Formula & Space group & Theory & Remark & Result \\
\hline
Cr4O3F9 & P1 & r2SCAN+U & - & electron mass (at 29° from [01−1]) 3.7 m_e; electron mass (at 4° from a) 17 m_e \\
Tl$_{2}$TcBr$_{4}$Cl$_{2}$ & C2/m & r2SCAN+rVV10 & - & calculated band gap 1.6 eV \\
NiSn$_{2}$ & Fm$\bar{3}$m & r2SCAN meta-GGA & metallic, and in good metals electrons carry most of the heat & electronic thermal conductivity by Wiedemann Franz at 300 K 88 W/(m K); bulk over shear modulus 2.48; longitudinal sound speed 4.22 km/s; transverse sound speed 2.16 km/s; mean sound speed 2.42 km/s; Debye temperature 265 K; minimum lattice thermal conductivity 0.64 W/(m K) \\
RbKAu$_{4}$As$_{2}$ & I$\bar{4}$ & r2SCAN+rVV10 & - & electrons per atom (filled shells, As 4s) 1.7; band centre from the valence band top (filled shells, As 4s) -11.59 eV; electrons per atom (filled shells, As 4p) 4.1; band centre from the valence band top (filled shells, As 4p) -3.23 eV \\